Simulation summary

| compound | space group | case | functional | remark | result | experiment |
|---|---|---|---|---|---|---|
| Mn₃ZnC (manganese zinc carbide) | Pm-3m | - | DFT-PBEsol | - | electronic density of states near the Fermi level (within about 0.2 eV) 0.998 states/eV per atom; spin polarization near the Fermi level -24.75 %; maximum atom-resolved spin moment 1.956 μ_B; direction-averaged Drude plasma frequency 3.135 eV; ρ0λ averaged over transport directions 9.958 10⁻¹⁶ Ω m² | ordered moment 1.6 μB (cubic, for Mn, ferromagnetic cubic phase, between 233 K and 380 K) |
| PbSc₂NbO₆ (lead scandium niobium oxide) | R32 | - | DFT-PBE | - | electronic density of states near the Fermi level (within about 0.2 eV) 0.534 states/eV per atom | - |
| Sn2CdZnO4 | P4/mmm | - | DFT (LDA) | - | electronic density of states near the Fermi level (within about 0.2 eV) 0.175 states/eV per atom | - |
| Ru3Co | Cmmm | - | DFT (LDA) | doubtful | electronic density of states near the Fermi level (within about 0.2 eV) 1.734 states/eV per atom; mean Fermi speed 3.073 10⁵ m/s; maximum atom-resolved spin moment 1.474 μ_B | - |
| carborundum | R-3m | - | rev-vdW-DF2 | - | electronic density of states near the Fermi level (within about 0.2 eV) 0.137 states/eV per atom | - |
| face-centered cubic platinum | - | - | LAK | - | electronic density of states near the Fermi level (within about 0.2 eV) 1.851 states/eV per atom; mean Fermi speed 3.998 10⁵ m/s | - |
| AuCu intermetallic | Pmmn | - | DFT-PBEsol | - | electronic density of states near the Fermi level (within about 0.2 eV) 0.273 states/eV per atom; mean Fermi speed 10.42 10⁵ m/s | - |
| Ti₅C₂N₃ | R-3m | -1% biaxial strain parallel to (0001) | DFT (LDA) | - | electronic density of states near the Fermi level (within about 0.2 eV) 0.303 states/eV per atom; strain energy per atom 3.847 meV per atom; average in-plane stress (tensile positive) -6.769 GPa | - |
| Mn₂NCl | P-4m2 | - | DFT-PBEsol | - | electronic density of states near the Fermi level (within about 0.2 eV) 0.665 states/eV per atom; mean Fermi speed 2.293 10⁵ m/s; spin polarization near the Fermi level -52.45 % | - |
| zirconium(IV) selenide | Fm-3m | - | DFT (LDA) | doubtful | electronic density of states near the Fermi level (within about 0.2 eV) 0.548 states/eV per atom | - |
| HfNbO₄ (hafnium niobium oxide) | P-4m2 | -3.6% strain applied along the [110] axis | DFT-PBE | - | electronic density of states near the Fermi level (within about 0.2 eV) 0.646 states/eV per atom; strain energy per atom 15.95 meV per atom; axial stress under uniaxial loading (tensile positive) -12.65 GPa | - |
| famatinite Cu₃SbS₄ | - | -0.75% biaxial strain parallel to (001) | DFT-r2SCAN | doubtful | electronic density of states near the Fermi level (within about 0.2 eV) 0.126 states/eV per atom | - |
| Cu₂Ag₅In₃ intermetallic | Pm | -3% biaxial strain parallel to (001) | DFT (LDA) | - | electronic density of states near the Fermi level (within about 0.2 eV) 0.337 states/eV per atom | - |
| Fe₂CoNi intermetallic | P-6m2 | +2% biaxial strain parallel to (11-20) | DFT-PBEsol | - | electronic density of states near the Fermi level (within about 0.2 eV) 1.245 states/eV per atom; mean Fermi speed 2.386 10⁵ m/s; spin polarization near the Fermi level -35.12 %; maximum atom-resolved spin moment 2.230 μ_B; strain energy per atom 3.460 meV per atom; average in-plane stress (tensile positive) 3.694 GPa | - |
| HfMoS₅ (hafnium molybdenum sulfide) | I4mm | - | LAK | - | electronic density of states near the Fermi level (within about 0.2 eV) 0.510 states/eV per atom | - |
| InAlB2Sb4 | Cm | - | DFT-PBEsol | - | electronic density of states near the Fermi level (within about 0.2 eV) 0.135 states/eV per atom | - |